DFT results

r²SCAN + SOC predicts that ZnAu6Cr [P4/mmm, #123] has an orbital moment of Cr for c-axis magnetisation of -0.031 Bohr magnetons and an orbital contribution to the Cr magnetic moment with spins oriented along the a axis of -0.022 Bohr magnetons.
r²SCAN + SOC gives ScMn3Cs2F12 [R-3m, #166] an orbital moment of Mn for c-axis magnetisation of -0.013 Bohr magnetons and an orbital contribution to the Mn magnetic moment with spins oriented along the a axis of -0.003 Bohr magnetons.
r²SCAN + SOC gives RuAlBa2O6 [Fm-3m, #225] an orbital moment of Ru for c-axis magnetisation of -0.016 Bohr magnetons and an orbital contribution to the Ru magnetic moment with spins oriented along the a axis of -0.014 Bohr magnetons.
r²SCAN + SOC predicts that HfMn2Si2 [I4/mmm] has an orbital moment of Hf for c-axis magnetisation of 0.000 Bohr magnetons, an orbital moment of Mn for c-axis magnetisation of 0.027 Bohr magnetons, an orbital moment of Si for c-axis magnetisation of 0.001 Bohr magnetons, an orbital contribution to the Hf magnetic moment with spins oriented along the a axis of -0.019 Bohr magnetons, an orbital contribution to the Mn magnetic moment with spins oriented along the a axis of 0.042 Bohr magnetons and an orbital contribution to the Si magnetic moment with spins oriented along the a axis of -0.002 Bohr magnetons.
r²SCAN + SOC gives FeMgP [Pnma, #62] an orbital contribution to the Fe magnetic moment with spins oriented along the a axis of 0.059 Bohr magnetons and a Fe orbital moment for magnetization along the b axis of 0.056 Bohr magnetons.
r²SCAN + SOC gives Ir3RuCo [C2/m, #12] a Co orbital moment for magnetization along the b axis of 0.077 Bohr magnetons, a cobalt orbital moment m_orb for the [0.20 0 1] spin direction of 0.087 Bohr magnetons and a ruthenium orbital moment m_orb for the [0.20 0 1] spin direction of 0.005 Bohr magnetons.
r²SCAN + SOC predicts that ZnRh4Ni2 [C2/m, #12] has a nickel orbital moment m_orb for the [1 0 −0.56] spin direction of 0.059 Bohr magnetons.
r²SCAN + SOC gives BaFe2As2 [I4/mmm] an orbital magnetic moment of iron with spins along [1 −1 0] of 0.070 Bohr magnetons and an orbital moment of Fe for c-axis magnetisation of 0.068 Bohr magnetons.
r²SCAN + SOC predicts that NiCo3Y2P4 [P-4m2, #115] has an orbital moment of Y for c-axis magnetisation of -0.003 Bohr magnetons and an orbital contribution to the Y magnetic moment with spins oriented along the a axis of -0.002 Bohr magnetons.
r²SCAN + SOC predicts that Hf2CoIr [Fm-3m] has an orbital magnetic moment of hafnium with spins along [1 1 −1] of -0.006 Bohr magnetons and an orbital magnetic moment of hafnium with spins along [1 −1 0] of 0.006 Bohr magnetons.
r²SCAN + SOC gives Ir9FeTi2 [P4/mmm, #123] an orbital moment of Ti for c-axis magnetisation of 0.005 Bohr magnetons, an orbital moment of Fe for c-axis magnetisation of 0.086 Bohr magnetons and an orbital contribution to the Fe magnetic moment with spins oriented along the a axis of 0.082 Bohr magnetons.
r²SCAN + SOC predicts that CoMn3Ta2 [R-3m, #166] has an orbital moment of Mn for c-axis magnetisation of -0.004 Bohr magnetons, an orbital contribution to the Ta magnetic moment with spins oriented along the a axis of -0.029 Bohr magnetons and an orbital contribution to the Mn magnetic moment with spins oriented along the a axis of 0.004 Bohr magnetons.